Task: estimate the ωB97X-D3(BJ) result for gaseous B(OMe)2⁺ (singlet, cation of: dimethoxoboron).
Answer: zero-point energy 2.420 eV

Task: estimate the BEEF-vdW on rescaled rev-vdW-DF2 geometries result for an interstitial oxygen impurity just beneath the (111) face of rhodium (1.8 × 10¹⁴ O atoms/cm², most stable position down to a depth of 2.15 Å) (remark: the same calculation in rev-vdW-DF2 missed its lab check on pure metals).
Answer: absorption energy (O taken from gaseous H2O minus H2, negative if exothermic) 3.09 eV and energy relative to O on the surface 2.73 eV